Within r²SCAN+rVV10 on r²SCAN geometries, one impact of a neutral 25 eV Ar atom on initially clean buckled-dimer Si(100)-p(2×2) with 10.2 Cl atoms added per nm² (incident along the normal, aimed at a point 0.1 Å from the highest atom, which is Cl, on a line that passes 0.10 Å from Cl 1.0 Å above the top and 1.68 Å from Si at the top, slab at 0 K, at the moment of the greatest force on the projectile) (remark: not checked against measurements; one trajectory, not a mean) is found to have a potential energy relative to the slab at rest and the projectile at infinity of 12.49 eV.
Within LAK ΔSCF on r²SCAN geometries, a hydroxyl's O at interstitial H (charge -1; with two electrons trapped on metals) in a-GaZnO (Ga:Zn = 5:1) (remark: a learned potential made the glass; some sites may ionize in a larger cell; some sites include a lasting rearrangement of the glass; most sites are probably less stable than at charge +1) is found to have a 1σ scatter in ΔEB(O 1s) over 8 sites of 0.74 eV.